K₂SnWO₆ (Fm3̄m) by HSE06 → formation energy -1.98 eV per atom
TaNbSb₂O₁₀ (Amm2) by N12 (remark: doubtful: it includes the strain energy of another functional's geometry) → formation energy -1.96 eV per atom
La₂AgCu₃ (Pmm2) by HSE06 (remark: doubtful: it includes the strain energy of another functional's geometry) → formation energy -0.21 eV per atom
BaZrP2 (R-3m) by PBEsol → formation energy -1.20 eV per atom
Sr₂PbSnO₆ (P2₁/c) by GAM → formation energy -1.74 eV per atom
Mo₃ZrSe₈ (P3̄m1) by r2SCAN (remark: doubtful: it includes the strain energy of another functional's geometry) → formation energy -0.69 eV per atom
CsRbLi2ZrSe4 (P2) by r2SCAN → formation energy -1.53 eV per atom
Ba₃Mg₂ (P3̄m1) by AM05 → formation energy 0.06 eV per atom
LiHfIrSn (F4̄3m) by r²SCAN+D3(BJ) → formation energy -0.85 eV per atom
Au₂TiAl (P4/mmm) by r2SCAN → formation energy -0.45 eV per atom
AuAg4Sn (C2/m) by BEEF-vdW → formation energy -0.03 eV per atom
BiScO3 (R3c) by LDA → formation energy -2.58 eV per atom
Ta6GaSb (Pm-3) by PBEsol → formation energy -0.11 eV per atom
MnPt₃O₆ (Cmmm) by PBEsol (remark: not the ground state) → formation energy -0.76 eV per atom
K₂TiNbO₆ (Fm3̄m) by LDA → formation energy -2.76 eV per atom
CaLi₂InS₄ (I4̄2m) by PBEsol → formation energy -1.08 eV per atom
Fe₂InB₂ (Cmmm) by LDA (remark: not the ground state; doubtful: it includes the strain energy of another functional's geometry) → formation energy -0.13 eV per atom
Mg₂CdHgZnTe₅ (Cm) by LDA → formation energy -0.50 eV per atom
Ag₂HgGeTe₄ (I4̄2m) by PET-OMat-S (machine-learned potential) → formation energy -0.12 eV per atom
Zr₄PtGe (I422) by r²SCAN+SOC → formation energy -0.77 eV per atom
MgRh₃B (P6₃/mmc) by PET-OMAD-S (machine-learned potential) → formation energy -0.41 eV per atom
TlIrS₂ (R3̄m) by LDA → formation energy -0.48 eV per atom
Ca₂AlNbO₆ (I4/m) by LDA (remark: doubtful: it includes the strain energy of another functional's geometry) → formation energy -3.40 eV per atom
Mg₃ZnO₄ (P3m1) by r2SCAN → formation energy -2.59 eV per atom